Simulation summary

r2SCAN run on tetragonal zircon BiVO4 (space group I41/amd) finished: computed least direct gap = 2.87 eV
r2SCAN+D4 run on P2Te3 (space group Cm) finished: computed least direct gap = 0.65 eV
PBE run on ZnB2O4 (space group Pc) finished: density = 4.15 g/cm³, energy above competing phases = 55 meV/atom, cohesive energy = 5.82 eV/atom [experiment: ZnB2O4 (phase not stated): density = 4.2 g/cm³ (single crystal)]
r2SCAN run on PaUTiO6 (space group Pc) finished: density = 9.01 g/cm³, energy above competing phases = 26 meV/atom, cohesive energy = 7.34 eV/atom, states at Fermi level = 0.17 per eV per atom
a fit to the RPA's screening (on r2SCAN's bands) run on ScHS (space group P6_3/mmc) finished: inverse range of the screening = 1.41 Å⁻¹
PBE run on K2LiCoH6 (space group P-3m1) finished: magnetic moment = 0.00 μB/atom
r2SCAN run on Ni2Ga3Sb (space group R-3m) finished: volume = 17.3 Å³/atom
PBE run on Be2(H2PO2)3(OH) (space group P1) finished: volume = 13.2 Å³/atom
r2SCAN run on PbHgF6 (space group R-3) finished: density = 6.78 g/cm³, energy above competing phases = -23 meV/atom, cohesive energy = 2.97 eV/atom
r2SCAN+rVV10 run on Fe2CoIr (space group P4/mmm) finished: largest atomic moment = 3.24 μB, magnetisation = 2.14 T, size of the spin polarisation at Fermi level = 63 %, lead of parallel spins over the best other order = 16 meV per magnetic atom
HSE06 run on TlBiO2 (space group R-3m) finished: computed least direct gap = 0.29 eV
r2SCAN run on Os2SbAsTe2 (space group P21) finished: magnetic moment = 0.00 μB/atom
r2SCAN+rVV10 run on AgZnI3 (space group Cm) finished: shear modulus = 8 GPa, Young's modulus = 21 GPa
the learned potential PET-OMATPES, at its own relaxed structure and not DFT's run on Na3Mn2O5 (space group F222) finished: volume, as a learned potential alone relaxes it = 11.82 Å³ per atom, formation energy, as a learned potential alone relaxes it = -1.869 eV per atom, energy above rivals, as a learned potential alone relaxes it = 173 meV per atom
r2SCANh run on sodium cuprate(III) (space group C2/m) finished: formation energy = -1.13 eV/atom
r2SCANh run on Ba2BiTaO6 (space group C2/m) finished: magnetic moment = 0.00 μB/atom
HSE06 run on Cu3PS4 (space group Pmn21) finished: computed least direct gap = 2.37 eV
HSE06 run on bismuth orthoborate (space group P6_3mc) finished: computed least direct gap = 4.74 eV
r2SCAN run on CsPtTl (space group Pnma) finished: volume = 30.1 Å³/atom
a learned potential, on a structure that the potential relaxed and DFT didn't run on Li4CoCuSi3 (space group P3m1) finished: volume by a learned potential, on a structure that it relaxed and DFT didn't = 11.79 Å³ per atom, formation energy by a learned potential, on a structure that it relaxed and DFT didn't = -0.261 eV per atom, energy above rivals by a learned potential, on a structure that it relaxed and DFT didn't = 62 meV per atom
HSE06 run on antimony selenoiodide (space group Pnma) finished: computed band gap = 1.84 eV [experiment: optical gap = 1.66 eV (single crystal, 300 K, optical transmission)]
r2SCAN+rVV10 run on CaNpF6 (space group P-6m2) (remark: the magnetic order is undecided) finished: largest atomic moment = 2.54 μB, magnetisation = 0.36 T, lead of parallel spins over the best other order = 0.0 meV per magnetic atom
r2SCAN run on Ba2Mn3CdAs4 (space group C222) finished: largest atomic moment = 4.12 μB, magnetisation = 0.24 T, lead of parallel spins over the best other order = -323 meV per magnetic atom
r2SCAN run on AlAcO3 (space group Pm-3m) finished: formation energy = -3.60 eV/atom
r2SCAN+rVV10 run on KTl2PdCl5 (space group P4/mmm) finished: formation energy = -1.27 eV/atom
r2SCAN run on AlSi2P5 (space group Cc) finished: volume = 16.9 Å³/atom
r2SCAN run on Na2V2B2O9 (space group R-3) finished: magnetic moment = 0.00 μB/atom
HSEsol run on AgSi2BP4 (space group I-4) finished: computed least direct gap = 1.08 eV, density = 3.70 g/cm³
r2SCAN+rVV10 run on CIPSe (space group P-31c) finished: mass that the first step gives off as Se = 22.1 %
PBE run on Ni3Rh4Cu (space group P-4m2) finished: magnetic moment = 0.00 μB/atom
LDA run on HgPd(CN)2 (space group Imm2) finished: magnetic moment = 0.00 μB/atom
PBE run on Ho4B2O9 (space group P1) finished: volume = 12.7 Å³/atom